Q: What does binary-encounter-Bethe (BEB) theory on Hartree-Fock orbitals with an ωB97M-V threshold give for gaseous Zr(OH)2 (name: dihydroxozirconium) (remark: not checked against measurements; its ionization threshold is unsure; Hartree-Fock's electronic state may differ from DFT's; a ground state's spin is unsure)?
A: The k_ion (Maxwellian electrons, k_BT = 2 eV) is 1.4e-15 m³/s, the k_ion (Maxwellian electrons, k_BT = 3 eV) is 5.8e-15 m³/s, the k_ion (Maxwellian electrons, k_BT = 5 eV) is 2.2e-14 m³/s and the k_ion (Maxwellian electrons, k_BT = 10 eV) is 7.9e-14 m³/s.